First-principles data

Rb2PtSb2 (Cmcm) / r²SCAN+rVV10 / shortest Pt–Sb bond length: 2.66 Å / shortest Rb–Pt bond length: 3.32 Å / shortest Rb–Sb bond length: 3.65 Å
K2PaTe4U (P2/m, monoclinic) / r²SCAN+rVV10 / shortest Pa–Te bond length: 3.14 Å / shortest U–Te bond length: 3.16 Å / shortest K–Te bond length: 3.46 Å
Ca2IrO5Sr (Immm, orthorhombic) / DFT (r2SCAN) / shortest Ir–O bond length: 1.87 Å / shortest Ca–O bond length: 2.27 Å / shortest Sr–O bond length: 2.82 Å
HfIrPt (Cmcm, orthorhombic) / DFT (r2SCAN) / shortest Hf–Pt bond length: 2.75 Å / shortest Hf–Ir bond length: 2.78 Å
Co3O8Ti (P63mc, hexagonal) / r²SCAN+U / shortest Co–O bond length: 1.85 Å / shortest Ti–O bond length: 1.91 Å
Sc2ZrNi3 (Cmmm) / DFT (r2SCAN) / shortest Zr–Ni bond length: 2.66 Å / shortest Sc–Ni bond length: 2.74 Å
AgCl6HgRh (P-31c, trigonal) / DFT (r2SCAN) / shortest Rh–Cl bond length: 2.35 Å / shortest Hg–Cl bond length: 2.68 Å / shortest Ag–Cl bond length: 2.76 Å
Co2PdY3 (P4/mmm, tetragonal) / DFT (r2SCAN) / shortest Y–Co bond length: 2.91 Å / shortest Y–Pd bond length: 3.01 Å